First-principles data

SnPt₃Se₈ (P3̄m1, No. 164), V_Se⁰ defect (site 1 of 4), cell size N_atoms = 36
functional: SCAN+rVV10
density of states N(E) averaged over approximately EF ± 0.4 eV: 0.199 states/eV per atom

Pt₃GeBi₅ (P31m, No. 157)
functional: PET-OMAD-S (machine-learned potential)
C44: 13.56 GPa
Poisson's ratio (Hill): 0.350
vL (polycrystal): 2.670 km/s
transverse sound velocity vt of the polycrystalline aggregate: 1.284 km/s
elastic Debye temperature θD: 148.2 K

(1 1 0) CaHfNi₂ surface (P4/mmm, No. 123), t_film = 9.1 Å
functional: DFT-PBEsol
surface energy σ: 1.3 J m-2

(1 0 0) Y₂Cr₂CSi₂ surface (C2/m, No. 12), t_film = 12.8 Å
functional: r²SCAN+rVV10
remark: doubtful
theoretical band gap Eg: 0.0 eV

ordered MoAs₀.₂₅P₁.₇₅ (P1, No. 1)
functional: PET-OMat-S (machine-learned potential)
volume per atom: 15 Å³/atom

Bi₂SO₆ (C2/c, No. 15)
functional: HISS
theoretical minimum vertical band gap: 5.103 eV
hole conductivity effective mass (directional harmonic mean): 1.315 m₀

Mg₃Cd₄ZnO₈ (Pmm2, No. 25), F_O defect (next to 5 Cd and 1 Zn), 6.25% F-doped
functional: DFT-PBEsol
theoretical largest gap near EF: 0.321 eV
theoretical energy separation between the highest filled and lowest empty states: 0.000 eV

ScSbS3 (P21/m)
functional: PET-MAD-S 1.6+D3(BJ) (machine-learned potential)
bulk modulus B: 36 GPa

Ti2NbC (C2/m), (010) surface, 10.6 Å film
functional: DFT-r2SCAN
density of states N(E) averaged over approximately EF ± 0.2 eV: 0.869 states/eV per atom

(0 1 0) Na₄TlI₅ surface (Immm, No. 71), t_film = 13.2 Å
functional: DFT-r2SCAN
surface energy σ: 0.1 J m-2

ZrPt7Si2 (I4/mmm), (100) surface, 6.0 Å film
functional: DFT-PBEsol
E_vac − EF: 5.1 eV

FePd₄ (I4/m, No. 87)
functional: optPBE-vdW
density of states N(E) averaged over approximately EF ± 0.2 eV: 1.047 states/eV per atom
spin polarization near the Fermi level: -51.34 %
largest local magnetic moment (spin contribution): 3.192 μ_B

CsRbHOCl (Cm), (010) surface, 6.5 Å film
functional: HSEsol
electron affinity χ: 1.6 eV

La2PTe (R3m), (11-20) surface, 8.5 Å film
functional: DFT-PBEsol
density of states N(E) averaged over approximately EF ± 0.2 eV: 0.640 states/eV per atom

orthorhombic magnesium silicon nitride, Re_Mg defect, 25% Re-doped
functional: DFT-r2SCAN
total spin magnetic moment of the cell: 1 μ_B

Ta2W5 (R-3m), (0001) surface, 6.4 Å film
functional: DFT-PBEsol
E_vac − EF: 4.3 eV

(1 1 0) Co₄CuGa₅ surface (P4/mmm, No. 123), t_film = 6.0 Å
functional: DFT-HSE06
net magnetization: 0.7 Bohr magnetons per atom

ordered CsCl₀.₇₅Br₀.₂₅ (Pm3̄m, No. 221), V_Cl⁰ defect, cell size N_atoms = 32
functional: DFT-HSE06
theoretical largest gap near EF: 4.573 eV
theoretical energy separation between the highest filled and lowest empty states: 0.459 eV
total spin magnetic moment of the cell: 1 μ_B
largest local magnetic moment (spin contribution): 0.010 μ_B

(112̄0) Hf₂WTiC₄ surface (R3m, No. 160), t_film = 7.9 Å
functional: DFT (LDA)
E_vac − EF: 3.8 eV

tungsten diarsenide (Cmc2₁, No. 36)
functional: DFT-r2SCAN
density of states N(E) averaged over approximately EF ± 0.2 eV: 0.179 states/eV per atom

Sc₅MoN₆ (C2/m, No. 12)
functional: PET-OMat-S (machine-learned potential)
remark: without LO-TO splitting
highest phonon wavenumber at q = 0 (without LO–TO splitting): 613 cm^-1

cadmium diphosphide (Pna2₁, No. 33), Fe_Cd defect, 25% Fe-doped
functional: PBEsol+SOC
total spin magnetic moment of the cell: 3.998 μ_B
largest local magnetic moment (spin contribution): 3.128 μ_B
magnitude of the largest atomic orbital magnetic moment: 0.078 μ_B

HgZn₂SSe₂ (Cm, No. 8), V_S⁰ defect, cell size N_atoms = 36
functional: DFT-HSE06
mean outward displacement of first-shell atoms from the defect site: -0.087 Å
largest displacement of a host atom: 1.602 Å

ordered Mg₀.₅Zn₀.₅Se (I4̄2d, No. 122), Sb_Mg defect, sublattice concentration 1/8
functional: DFT (LDA)
remark: doubtful
total spin magnetic moment of the cell: 0.183 μ_B
largest local magnetic moment (spin contribution): 0.096 μ_B